ScPt3Ga3 [R-3], (10-11) face, 11.0 Å film | DFT (r2SCAN) | WF: 4.42 eV
Nb2In5, (100) film, about 10 Å thick, with Zn for the outermost In | HSEsol | WF: 4.06 eV
TaIr [I41/amd], (110) face, 9.6 Å film | DFT (r2SCAN) | WF: 3.81 eV
TaAu, slab model of the (101) surface, about 8 Å thick ({221} on the underlying cubic axes), with Cu for the outermost Au | WC | WF: 4.18 eV
Fe2Pd8Ag, slab model of the (100) surface, about 13 Å thick (on the ordered crystal's own axes) | OFR2 | WF: 4.50 eV
Zr3CuAl3Si2 [P-62m], (10-10) surface, 11.6 Å film | DFT (r2SCAN) | WF: 3.52 eV
CaLaPdAu [F-43m], (110) face, 5.1 Å film | HSEsol+SOC | WF: 2.68 eV
Mn5Ga6 [Immm], (001) surface, 17.7 Å film | DFT (r2SCAN) | WF: 4.37 eV
niobium tetratelluride (NbTe4) [P4/mcc], (100) face, 19.5 Å film | DFT (r2SCAN) | WF: 4.84 eV
Au5Cu [P-62m], (10-10) face, 12.7 Å film | DFT (PBEsol) | WF: 5.04 eV
Zr3Ti2Ag [P4/mmm], (110) face, 8.7 Å film | mTASK | WF: 3.33 eV
NiBi3 [Pnma], (010) face, 4.1 Å film | DFT (PBEsol) (remark: doubtful) | WF: 3.87 eV
La6ZnGa5 [Immm], (100) face, 7.9 Å film | DFT (PBEsol) | WF: 3.30 eV
Ta5Cu [C2/m], (110) face, 6.4 Å film | r²SCAN+SOC | WF: 4.07 eV
Hf2Au3Cu, (110) film, about 7 Å thick, with Hg for the outermost Au | DFT (r2SCAN) (remark: doubtful) | WF: 4.37 eV
Au2Ag3 [Immm], (001) surface, 7.2 Å film | v2-sregTM | WF: 4.23 eV